[PET-OMat-S (machine-learned potential)] TiRe₂Mo (Fm3̄m): formation energy = -0.30 eV/atom